DFT-LDA predicts that a free-standing 2D crystal of NbSSe [P63mc, hexagonal] (2 ML) has a DOS at the Fermi level of 0.971 states/eV per atom. DFT (r2SCAN) predicts that the TlAgTiMg(110) surface [F-43m, cubic] (4.8 Å thick) has a DOS at the Fermi level of 0.653 states/eV per atom. DFT (PBEsol) gives the AgTi3(111) surface [Pm-3m, cubic] (11.7 Å thick) a DOS at the Fermi level of 1.958 states/eV per atom. DFT (r2SCAN) gives the NbScC2(11-20) surface [R-3m, rhombohedral] (8.0 Å thick) (remark: doubtful) a DOS at the Fermi level of 0.317 states/eV per atom. DFT (PBEsol) predicts that the CaF2-type NiSi2(111) surface (12.4 Å thick) has a DOS at the Fermi level of 0.334 states/eV per atom. DFT-LDA predicts that TiSnS2Se2 [Pm] has a DOS at the Fermi level of 0.218 states/eV per atom. DFT (PBE) predicts that Ni2O3 [R-3c, rhombohedral] has a DOS at the Fermi level of 0.668 states/eV per atom, a degree of spin polarisation around E_F of -12.04 % and a maximum local spin moment of 0.403 μB. DFT (PBE) predicts that the PbSiGe2(11-20) surface [P3m1, trigonal] (6.3 Å thick) has a DOS at the Fermi level of 0.647 states/eV per atom. DFT (PBEsol) predicts that NbTiS4 [Cmmm, orthorhombic] has a DOS at the Fermi level of 0.499 states/eV per atom. rSCAN gives the BaSi(001) surface [Cmcm, orthorhombic] (22.5 Å thick) a DOS at the Fermi level of 0.266 states/eV per atom. PBE+D3(BJ) predicts that a free-standing 2D crystal of NbW2S4Se2 [Cm, monoclinic] (2 ML) (remark: doubtful) has a DOS at the Fermi level of 0.453 states/eV per atom. DFT (r2SCAN) gives the (100) surface of PtNiGeSi [Pmn21] (3.6 Å film) a DOS at the Fermi level of 0.674 states/eV per atom. WC predicts that ordered MnGa0.5Al0.5 [Pmmm, orthorhombic] has a DOS at the Fermi level of 0.514 states/eV per atom, a degree of spin polarisation around E_F of -32.25 % and a maximum local spin moment of 2.359 μB. DFT (PBE) predicts that AgSe [C2/c, monoclinic] has a DOS at the Fermi level of 0.421 states/eV per atom and an avg. Fermi velocity v_F of 6.277 10⁵ m/s. revPBE gives the ReW2(001) surface [Fmmm, orthorhombic] (19.8 Å thick) a DOS at the Fermi level of 0.833 states/eV per atom. DFT (PBE) gives the (11-20) surface of delta-WN [P-6m2] (7.2 Å film) a DOS at the Fermi level of 0.680 states/eV per atom. DFT-LDA predicts that a free-standing 2D crystal of SnTaSe4 [P2/m, monoclinic] (1L nanosheet) has a DOS at the Fermi level of 0.499 states/eV per atom.